First-principles data

compound	symmetry	theory	formation energy per atom [eV/atom]
tetragonal Sr2UF8 (strontium uranium fluoride)	I4/mmm	r2SCAN+U	-4.12